DFT results

ωB97M-V without VV10//ωB97X-D3(BJ) gives gaseous Zr(CH2Ph)Cl3 (name: (benzyl)trichlorozirconium) a dipole moment of 4.02 D.